{"compound": "TiIr8", "space_group": "I4/mmm", "method": "PET-OMat-S (machine-learned potential)", "remark": "without LO-TO splitting", "top zone-centre optical mode [cm⁻¹]": 249}
{"compound": "RuPtP", "space_group": "F-43m", "method": "PET-MAD-S 1.6 (machine-learned potential)", "remark": "without LO-TO splitting", "top zone-centre optical mode [cm⁻¹]": 303}
{"compound": "Li2PbF6 (lithium hexafluoroplumbate)", "space_group": "P-31m", "method": "PET-MAD-S 1.6 (machine-learned potential)", "remark": "without LO-TO splitting", "top zone-centre optical mode [cm⁻¹]": 520}
{"compound": "Hf2VC3", "space_group": "P-3m1", "method": "PET-OMat-S (machine-learned potential)", "remark": "without LO-TO splitting", "top zone-centre optical mode [cm⁻¹]": 639}